Simulation summary

acetic acid adsorbed on amorphous SiO2 with 4.1 F per nm², adsorbed as the whole molecule, 0.69 per square nanometre by r²SCAN+rVV10 (remark: one small patch, and a learned potential made the glass; the surface is metastable, as it has a lower form) => d_min(H···O) of O-H···O hydrogen bonds, adsorbate H to acceptor 2.02 Å, largest adsorption-induced change in C-O bond length -0.014 Å, largest adsorption-induced change in O-H bond length 0.007 Å, largest C-C bond length change, adsorbed minus free molecule -0.005 Å
SiPh(OMe)3 adsorbed on amorphous Si3N4 with 4.3 NH2 and 4.3 NH per nm², coverage 0.43 per nm², intact by r²SCAN+rVV10 (remark: one small patch, and a learned potential made the glass; the surface is metastable, as it has a lower form) => N-H(surf)···O hydrogen bond length (shortest, H···O) 2.10 Å, largest adsorption-induced change in Si-O bond length 0.012 Å
iPrOH adsorbed on hydroxylated α-Al2O3(0001), with 15.3 bridging OH per nm², coverage 0.73 per nm², intact by r²SCAN+rVV10 => d_min(H···O) of O-H···O hydrogen bonds, adsorbate H to acceptor 1.63 Å, largest adsorption-induced change in O-H bond length 0.036 Å, largest C-C bond length change, adsorbed minus free molecule 0.010 Å
imidazole adsorbed on TiN(111), with a full layer of O in the places of the next N, and H on one O in three, adsorbed as the whole molecule, 1.08 per square nanometre by r²SCAN+rVV10 (remark: an idealized termination) => O-H(surf)···N hydrogen bond length (shortest, H···N) 1.60 Å, largest adsorption-induced change in C-N bond length -0.011 Å